monoclinic Nb2MoSiGe5 [#5] by GGA-PBEsol => bulk modulus 170 GPa